Ti-Fe-Cu compound Ti₄FeCu₃ (space group P4/mmm, tetragonal) by DFT (PBEsol) => density of states within about 0.2 eV of the Fermi level 1.129 states/eV per atom, spin polarisation near the Fermi level 9.82 %, shear modulus (Hill average) 38.21 GPa, Young's modulus (Hill average) 106.0 GPa, elastic constant C11 192.4 GPa, elastic constant C12 126.8 GPa